Simulation summary

compound  system  theory  remark  result
a free-standing (-101) film of 8 cation layers cut from monoclinic (P21/c) HfO2  with 3 NH3 taken up on each face per 35 Å² cell  r²SCAN+rVV10  not checked against measurements  effective coordination number in cation layer 1 (counted from the surface, mean of both faces) 6.3; effective coordination number in cation layer 2 (counted from the surface, mean of both faces) 6.8; effective coordination number in cation layer 3 (counted from the surface, mean of both faces) 6.7; effective coordination number in cation layer 4 (counted from the surface, mean of both faces) 6.7
amorphous SiO$_{2}$ surface with an F coverage of 4.1 nm⁻²  etch step (*O)SiF3 + Cl2(g) → *OCl + SiClF3(g) (Cl2 breaking the last Si-O back bond; once the site has reacted with 1 HF), at a site where one Si atom starts bonded to F at 1.56, F at 1.56, F at 1.57, O at 1.60 Å, 1.45 nm² cell  transition-state theory on rev-vdW-DF2//r²SCAN+rVV10  r2SCAN+rVV10 missed its lab check on barriers; a lower path may exist; one patch of a glass that a learned potential made; one site of one small amorphous model; the surface is metastable, as it has a lower form  log10 of the rate of crossing the barrier in s⁻¹ (from the gas at 1 Torr, per free site, 25 °C) -45.6; log10 of the rate of crossing the barrier in s⁻¹ (from the gas at 1 Torr, per free site, 250 °C) -25.1; log10 of the rate of crossing the barrier in s⁻¹ (from the gas at 1 Torr, per free site, 600 °C) -14.0; log10 of the rate constant of crossing the barrier in s⁻¹ (from the adsorbed state, 25 °C) -38.3; log10 of the rate constant of crossing the barrier in s⁻¹ (from the adsorbed state, 250 °C) -16.9